Calculated properties

formula; symmetry; system; method; remark; result
monoclinic NbTi₃O₈ (niobium titanium oxide); C2/m; ε_biax = +1.2% in the (001) plane; PET-MAD-S 1.6 (machine-learned potential); -; "energy relative to the unstrained cell 2.520 meV/atom; mean in-plane stress, positive in tension 3.145 GPa"
tetragonal Cd₂ZnSe₃ (cadmium zinc selenide); I4̄m2; ε_biax = -3% in the (001) plane; GLLB-SC; -; hole mass (harmonic mean over directions) 0.233 m_e
monoclinic ZrTiS₄ (zirconium titanium sulfide); P2₁/m; -; PW91; doubtful: it includes the strain energy of another functional's geometry; energy of formation -1.38 eV/atom
tetragonal GeO₈Pb₂Si; I4̄; -; r2SCAN; -; volume 11.0 Å³/atom
trigonal AgCuCl₂ (silver copper chloride); P3m1; ε_biax = +1.2% in the (0001) plane; LDA; -; "hole mass (harmonic mean over directions) 0.645 m_e; energy relative to the unstrained cell 0.494 meV/atom; mean in-plane stress, positive in tension 0.424 GPa"
hexagonal Ge₃Si; P6₃mc; -; PBEsol; -; "lattice constant a 3.966 Å; lattice constant c 13.01 Å; density 4.610 g/cm³; mean distance to the nearest neighbour 2.426 Å; shortest distance from Si to its first shell of neighbours 2.420 Å; longest distance from Si to its first shell of neighbours 2.422 Å"
monoclinic AlAsGa₅P₅; Cm; ε_biax = +0.5% in the (001) plane; LDA; -; "longest distance from Al to its first shell of neighbours 2.495 Å; strain normal to the (001) plane -0.357 %"
tetragonal TiTaCo₂ intermetallic; P4/mmm; -; SevenNet-0 (machine-learned potential); without LO-TO splitting; top optical phonon 187 cm-1
monoclinic TiMo₂SnSe₈ (titanium molybdenum tin selenide); C2/m; uniaxial [001] strain of -3%; PBEsol; -; volume 21.9 Å³/atom
Cu; Fm-3m; -; LDA; -; "density of states within about 0.2 eV of the Fermi level 0.288 states/eV per atom; mean Fermi velocity 11.10 10⁵ m/s"
monoclinic WPdSi (tungsten palladium silicide); Cm; -; PET-OMAD-S (machine-learned potential); -; "shear modulus (Hill average) 68.91 GPa; Young's modulus (Hill average) 187.6 GPa; Poisson's ratio (Hill average) 0.361; longitudinal speed of sound in a polycrystal 5.070 km/s; transverse speed of sound in a polycrystal 2.364 km/s; elastic Debye temperature 326.6 K"
tetragonal zinc tin antimonide (ZnSnSb₂); I4̄2d; uniaxial [001] strain of +1.6%; PBEsol; without LO-TO splitting; top optical phonon 200 cm-1